DFT results

Formula & Space group & Theory & Result \\
\hline
Sr2AlSi & P21/m & r2SCAN meta-GGA & abs. cross section per particle volume (small sphere in water, 400–700 nm) 16 μm²/μm³; abs. cross section per particle volume (small sphere in water, 700–1350 nm) 5.2 μm²/μm³ \\
Ba$_3$SiAs$_4$ & Pnma, orthorhombic & r²SCAN+rVV10 & mean atoms-in-molecules (AIM) charge on Ba 1.31 e; mean atoms-in-molecules (AIM) charge on Si 0.99 e; mean atoms-in-molecules (AIM) charge on As -1.23 e \\